compound	symmetry	functional	result
Nb3CuFe2	P4/mmm	mTASK	computed band gap 0.00 eV
Cr1 Fe3 Li4 O8	#10	DFT-PBEsol	near-Fermi-level density of states (DOS, window half-width ≈ 0.4 eV) 0.513 states/eV per atom; spin polarization near the Fermi level -64.23 %; maximum site-projected spin moment 2.573 μ_B